Formula & Space group & Case & Functional & Remark & Result \\
\hline
GaAlIn6P8 & Amm2 & - & DFT-PBEsol & - & hole effective mass (harmonic mean over directions) 0.172 m_0 \\
PbFe2ZrO6 & R32 & on the lattice of PbAl2ZrO6 & DFT-PBEsol & - & net magnetic moment μ 0.6 μB/atom \\
Zn4Ag5Ta & P4/mmm & - & r²SCAN+rVV10 & - & near-Fermi-level density of states (DOS, window half-width ≈ 0.2 eV) 0.350 states/eV per atom \\
Cu3Ni12Co & P4/mmm & - & DFT-HSE06 & - & average volume per atom 11 Å³ per atom \\
VPtSe2Te2 & - & sheet & DFT-PBEsol & - & mean nearest-neighbor separation 2.515 Å; separation of the outermost nuclei along the surface normal 3.563 Å; lattice parameter along the a axis 3.605 Å; b lattice parameter 6.006 Å; average distance from the V site to its 8 nearest neighbors 2.692 Å \\
ZnGd3O & R-3m & on the lattice of MgGd3O & DFT-PBEsol & - & VRH shear modulus G 39.52 GPa; aggregate Young's modulus Y (VRH) 97.17 GPa; elastic stiffness constant C11 110.2 GPa; elastic stiffness constant C12 33.33 GPa; elastic stiffness constant C13 35.85 GPa; elastic stiffness constant C33 107.8 GPa \\
Bi4Ag2Au & C2/m & - & PBEsol+D3(BJ) & - & calculated band-gap energy 0.0 eV \\
Nb3Si5C8 & P3m1 & under 4 GPa pressure & DFT-HSE06 & - & calculated band-gap energy 0.0 eV \\
CoFe2 & P-3m1 & (0001) in-plane biaxial strain of +2.4% & PBEsol+SOC & - & net magnetic moment μ 2.3 μB/atom \\
NiCaSi2 & P6_3/mmc & ε_[0001] = +2%, uniaxial & DFT-r2SCAN & - & near-Fermi-level density of states (DOS, window half-width ≈ 0.2 eV) 0.293 states/eV per atom; total energy per atom referenced to zero strain 2.230 meV per atom; axial stress under uniaxial loading (tensile positive) 2.019 GPa \\
Sn2Zn2CaBa & Imm2 & under 4 GPa pressure & optPBE-vdW & - & near-Fermi-level density of states (DOS, window half-width ≈ 0.4 eV) 0.301 states/eV per atom \\
WZnAl2 & I-4m2 & - & DFT-PBEsol & - & near-Fermi-level density of states (DOS, window half-width ≈ 0.2 eV) 0.133 states/eV per atom; ΔE (vs. I4/mmm phase) 30.82 meV per atom \\
CuUP2 & I4/mmm & - & DFT-r2SCAN & - & near-Fermi-level density of states (DOS, window half-width ≈ 0.2 eV) 0.645 states/eV per atom; spin polarisation of the electronic states near the Fermi level 64.49 %; maximum local spin moment 2.006 μ_B \\
CmS2 & P2_1/m & ε_[001] = +0.8%, uniaxial & PBEsol+D4 & - & maximum local spin moment 6.503 μ_B; total energy per atom referenced to zero strain 0.514 meV per atom; axial stress under uniaxial loading (tensile positive) 1.132 GPa \\
Al2Li2SiS6 & Cc & lattice fixed to that of Li2Ga2SiS6 & SOGGA & doubtful & hole effective mass (harmonic mean over directions) 0.964 m_0 \\
AlNiCo2 & Fm-3m & - & WC & - & calculated band-gap energy 0.0 eV \\